DFT results

With r2SCAN, we obtain for Hf3Al2 (P42/mnm) a V/N of 20 Å³/atom. With r2SCAN, we obtain for a (110)-oriented ZrPd6Bi surface (Fm-3m, #225) a surface formation energy of 1.4 J/m². With r2SCAN, we obtain for In24PaV7O56 (Fmm2, #42) a density ρ of 6.56 g/cc, a formation energy ΔE_cp relative to the most competing phases of 98 meV/atom and a cohesive energy E_c of 4.94 eV/atom. With r2SCAN, we obtain for In3GaO6 (R-3) (no spin) a V/N of 12 Å³/atom. Calculations on rock-salt HfN (Fm-3m) (compare: structure) with RPBE against the same structure relaxed again yield an E − E_ref (RPBE, ref: lower-energy structure in the trial report) of 24 meV/atom. With r2SCAN, we obtain for a (31-1)-oriented V2Cr2C3 surface (C2/m, #12) a work function Φ of 4.4 eV. With r2SCAN+rVV10, we obtain for AuInTe2 (I-42m, #121) a bulk modulus of 23 GPa. Calculations on a (110)-oriented Mg4Ag3Al surface (Im-3m, #229) with r2SCAN (remark: on the Mg2AgAl side of (110), next to Ag, Al and Mg) yield a H2 dissociation barrier starting from the gas-phase molecule at the r2SCAN level of 0.714 eV, a TS energy for H2 bond scission calculated with the r2SCAN meta-GGA of 0.71 eV and a dissociative chemisorption energy of H2 with fragments on neighbouring sites at the r²SCAN level of -0.08 eV. With the study of adsorption in HSE06+D4 (starting from r2SCAN's structures), we obtain for the (010) surface of K3InP2 (Ibam) a ΔE_ads(CO) at the HSE06-D4 level of -0.37 eV. With r2SCAN, we obtain for Co2Ni7 (P-31m, #162) a density ρ of 9.25 g/cc, a formation energy ΔE_cp relative to the most competing phases of 13 meV/atom, a cohesive energy E_c of 4.67 eV/atom and a DOS at E_F of 0.97 per eV per atom. Calculations on TiS2 (R-3m, #166) (scheme: MBD-FI, parts: layers) with HSE06+MBD-FI (on r2SCAN+rVV10's structures, with its gain from restacking) yield an exfoliation energy E_exf from HSE06 with the MBD-FI dispersion correction of 18.9 meV Å⁻². With r2SCAN+U, we obtain for Sr15Cu8CdO24 (C2) a V/N of 14 Å³/atom.